Computed values

Co6Ag (space group C2/m, #12) was studied in DFT (r2SCAN), where its formation energy per atom equals 0.17 eV/atom.
Within DFT (r2SCAN), GeZr3SnO10 (space group R3m) is found to have a calculated lowest direct bandgap of 2.906 eV.
Within r2SCAN+rVV10, SiSTe (space group P2/m, #10) is found to have a density of electronic states g(E) within roughly 0.2 eV on either side of the Fermi level of 0.146 states/eV per atom, a Voigt–Reuss–Hill shear modulus of 13.99 GPa, a Young's modulus E in the Hill approximation of 37.20 GPa, a Poisson's ratio (Hill) of 0.329, a polycrystalline longitudinal sound velocity of 3.496 km s⁻¹ and a transverse acoustic velocity v_T in polycrystalline form of 1.765 km s⁻¹.
BSe (space group R-3m, #166) was studied in PBEsol+D3, where its hole effective mass (harmonic mean over directions) equals 0.602 m_e.
SrAgSn (space group P-62m, #189) was studied in r2SCAN+SOC, where its density of electronic states g(E) within roughly 0.2 eV on either side of the Fermi level equals 0.395 states/eV per atom.
Within HSE06+D3, CaAgTeCl (space group R-3m) is found to have a calculated lowest direct bandgap of 2.606 eV and a hole effective mass (harmonic mean over directions) of 0.514 m_e.
Within DFT (PBEsol), TiGe3 (space group Cmcm, #63) is found to have a calculated bandgap energy of 0.00 eV.
Within hybrid DFT (HSE06), CdHg3Zn4Se8 (space group P3m1, #156) ((10-10) plane strained biaxially by +0.8%) is found to have a volume per atom of 26.4 Å3/atom.